With r2SCAN+rVV10, we obtain for Rb2AgSrCl5 [Cmc21] a field gradient Vzz (Ag) of 8.80 ×10²¹ V/m², a field gradient's asymmetry (Ag) of 0.45, a field gradient Vzz (Sr) of 2.38 ×10²¹ V/m², a field gradient's asymmetry (Sr) of 0.72, a quadrupole coupling size (Sr) of 17.6 MHz and a highest NQR line (Sr) of 2.80 MHz.
With DFT (r2SCAN), we obtain for cubic CrEu2H6 [Fm-3m] a formation energy of -0.50 eV/atom.
With r2SCAN+rVV10, we obtain for triclinic C16H8Br2F4N2 [P-1] a mean Bader charge (C) of 0.28 e, a mean Bader charge (H) of 0.08 e, a mean Bader charge (N) of -1.29 e, a mean Bader charge (Br) of 0.06 e and a mean Bader charge (F) of -0.68 e.
Calculations on Pt5Ag [P4/mmm] with DFT (r2SCAN) yield a reflectance (450 nm) of 68 %, a reflectance (550 nm) of 73 %, a reflectance (633 nm) of 76 % and a reflectance (650 nm) of 76 %.